Within DFT (LDA), Ag substituting for Mg in AlB2-type MgB2 (P6/mmm) (1 in 24) is found to have an electronic density of states near the Fermi level (within about 0.4 eV) of 0.217 states/eV per atom.
Within DFT (r2SCAN), In3N2As (P3m1) is found to have an electronic density of states near the Fermi level (within about 0.4 eV) of 0.127 states/eV per atom.
Within hybrid DFT (HSE06), N incorporated on the O sublattice (site 1 of 3) in RuO₂ (C2/m) (1 in every 24 substituted) is found to have an electronic density of states near the Fermi level (within about 0.4 eV) of 0.243 states/eV per atom.
Within hybrid DFT (HSE06), a neutral Si-site vacancy in Mg₄BaGe₂Si (P4/mmm) (simulation box of 32 atoms) is found to have an electronic density of states near the Fermi level (within about 0.4 eV) of 0.192 states/eV per atom.